crystal & space group & case & functional & remark & result \\
\hline
quartz (silica) & P3$_2$21 & Y substituting for Si, N↑ − N↓ equivalent to 2 μB at q = +1 and 1 μB at q = 0 & HISS & it has rearranged away from the named sites; the same atoms are lower as another defect; such barriers missed their lab check, and real ones can be far lower & classical barrier for hole capture at charge state 0 (configuration-coordinate diagram) 0.00 eV; Marcus barrier for hole capture in charge state 0 0.00 eV \\
underdense amorphous InGaZnO$_4$ of density 5.24 g/cm³ & - & O atom (of a hydroxyl; neighbours Zn at 2.20 Å (which has 4 O), In at 2.21 Å (5 O), In at 2.26 Å (5 O); H at 0.975 Å; 0.97 Å from the defect) at interstitial H (charge +1; as a hydroxyl; nearest metals Zn at 2.6 Å, In at 2.6 Å, In at 2.7 Å, Zn at 2.9 Å and Zn at 3.1 Å) & HSE06 ΔSCF on r²SCAN geometries & a learned potential made the glass; without the cell's charged background, about 0.2 eV higher per unit of positive charge & O 1s core-level binding energy shift relative to the O average in the defect-free film 2.10 eV \\